Simulation summary

P-3m1 HfS2 doped with 1.7×10^21 cm^-3 V on Hf sites (11.1% substitution), non-SOC calculation, bulk layered phase, ordered array of charge-neutral dopants, undoped lattice constants from r2SCAN+rVV10 by HSE06 on r2SCAN+rVV10 geometries (remark: not checked against measurements) -> band centre of the lowest spin-minority V d band within the conduction band, measured from the valence band maximum 2.16 eV, low-energy edge of the first minority-spin vanadium d level in the conduction band, referenced to the valence band top 2.11 eV, upper band edge of the lowest minority-channel V d state in the conduction band relative to the VBM 2.26 eV, electron filling of the lowest spin-minority V d-derived level in the conduction band 0.0 %, vanadium share of the lowest minority-spin V d band in the conduction band 63 %